DFT results

1. diffusion of the interstitial H along the Σ5 (310)[001] symmetric tilt grain boundary in θ-CuAl2: RPBE (remark: not checked against measurements) migration energy along [001] 0.11 eV, migration energy along [1-30] 0.54 eV, minimum migration barrier over directions, relative to the bulk value -0.01 eV, migration barrier in the easiest direction minus the bulk's, plus the segregation energy 0.02 eV
2. MoSi2 (space group I4/mmm), Mn migration by the interstitial mechanism: optB86b-vdW on r2SCAN geometries (remark: not checked against measurements; a lower path may be missing) in-plane migration barrier, (001) plane 2.06 eV